{"compound": "Ga4Mn", "space_group": "Im-3m", "system": "+3.6% biaxial strain in the (001) plane", "method": "RPBE", "magnetic moment per atom [μB/atom]": 0.00}
{"compound": "ReMo3S8", "space_group": "P-6m2", "system": "at 2 GPa", "method": "r2SCAN+rVV10", "N(E) within ~0.4 eV of EF [states/eV per atom]": 0.237}
{"compound": "GaSc6YN8", "space_group": "Pmm2", "method": "PBE", "remark": "doubtful: the gap is so narrow that the bands may be inverted", "harmonic average of the effective mass of holes over crystal directions [m₀]": 0.355}
{"compound": "AlB2-type Al2Th", "system": "+1.2% uniaxial strain along [0001]", "method": "r2SCAN", "N(E) within ~0.2 eV of EF [states/eV per atom]": 0.197, "Fermi-surface average of vF [10⁵ m/s]": 4.534, "ΔE vs. the undeformed cell [meV/atom]": 0.952, "uniaxial stress (tension positive) [GPa]": 1.064}
{"compound": "HfZrH2", "space_group": "Pmm2", "method": "PBE", "formation enthalpy [eV/atom]": -0.41}
{"compound": "Si3Ge2Sn", "space_group": "P3m1", "system": "+3.6% biaxial strain in the (0001) plane", "method": "PBEsol", "ΔE vs. the undeformed cell [meV/atom]": 27.86, "avg. in-plane stress (+ = tension) [GPa]": 5.089}
{"compound": "ScGaO3", "space_group": "R3c", "method": "PBE", "remark": "without LO-TO splitting", "highest optical phonon frequency at Γ [cm-1]": 626}
{"compound": "NbMoRu3Co3", "space_group": "Pm", "method": "PBE", "formation enthalpy [eV/atom]": -0.10}
{"compound": "LaRbGe2O6", "space_group": "P4/mmm", "method": "PBEsol", "volumetric mass density [g/cm³]": 6.815, "average nearest-neighbor distance ⟨dNN⟩ [angstrom]": 2.061, "a-axis lattice constant [angstrom]": 3.844, "length of lattice vector c [angstrom]": 7.677, "mean distance between the germanium site and the 6 closest atoms [angstrom]": 1.932}
{"compound": "GeSi2N4", "space_group": "P2_1/m", "system": "-1% biaxial strain in the (001) plane", "method": "HSE06@PBE", "calculated bandgap energy [eV]": 5.52}
{"compound": "CdMnCl4", "system": "nanosheet, on the lattice of MgCdCl4", "method": "vdW-DF", "magnetic moment per atom [μB/atom]": 0.83}
{"compound": "Zr2BiKO6", "space_group": "Pmm2", "system": "at 10 GPa", "method": "HSE06@PBE", "calculated bandgap energy [eV]": 5.03}
{"compound": "ZnHg2CdS4", "space_group": "Amm2", "method": "PET-OMAD-S+D3(BJ) (machine-learned potential)", "average volume per atom [Å³/atom]": 22.8}
{"compound": "rhombohedral GaLaO3", "system": "+1.5% biaxial strain in the (0001) plane, other dimensions held", "method": "PBEsol", "electron effective mass m* [m₀]": 0.48}
{"compound": "HfZr3O8", "space_group": "Immm", "method": "PBE", "remark": "doubtful", "electron effective mass m* [m₀]": 0.85}
{"compound": "B2NP", "space_group": "Cmm2", "system": "at 4 GPa", "method": "PBEsol0", "calculated min. direct gap [eV]": 2.235}